First-principles data

crystal & system & theory & remark & Arrhenius activation energy at 250 °C, relative to the adsorbed state [eV] & decadic logarithm of the rate coefficient in s⁻¹ for reaction out of the adsorbed state at 250 °C & log10 of the back-reaction rate constant in s⁻¹ at 250 °C & log10 of the reaction probability at 250 °C \\
\hline
amorphous SiO2 film surface with an areal OH density of 4.1/nm² & reaction [C4H10O2Si]H* + RuO4 → [C4H10O2Si]ORuO2(OH)* at a full inhibitor layer of butyltrihydroxysilane (bound by Si(nBu)(OH)3 + H* → SiC4H11O2* + H2O; 2.8 per nm²), less one molecule per cell,, 1.45 nm² surface unit cell, gas-phase pressure of 10 Pa & transition-state theory on HSE06-D3(BJ)//r2SCAN+rVV10 & not checked against measurements; an unconfirmed saddle; its electronic state is in doubt; one patch of a glass that a learned potential made; the slab has a lower form; with estimated vibrations & 0.96 & 2.4 & -12.1 & -7.7 \\